{"formula": "danburite (CaSi2B2O8)", "xc": "PBE0", "calculated direct band gap [eV]": 8.41}